| Compound | Case | Theory | Remark | Shortest adsorbate–surface Cl–Hf distance [Å] | Shortest adsorbate–surface Si–O distance [Å] | Closest H···Cl hydrogen-bonding contact, surface O-H as donor [Å] | Maximum change in Si–Cl bond length upon adsorption [Å] | Largest change in d(Si–Si) from the free to the adsorbed molecule [Å] |
|---|---|---|---|---|---|---|---|---|
| Si2Cl6 on the monoclinic HfO2(-111) facet, hydroxylated with 2.3 terminal and 2.3 bridging OH per nm² and carrying 2.3 H2O per nm² | 0.76 intact molecules per nm² | r²SCAN+rVV10 | at best metastable, as a reacted form is lower in r2SCAN+rVV10; a bond of the surface opens | 2.64 | 1.75 | 2.03 | 0.295 | 0.066 |